Simulation summary

With r²SCAN, we obtain for NiCoLaP2 (space group I-4m2) a R at λ = 450 nm of 43 %, a R at λ = 550 nm of 44 %, a R at λ = 633 nm of 50 % and a R at λ = 650 nm of 51 %.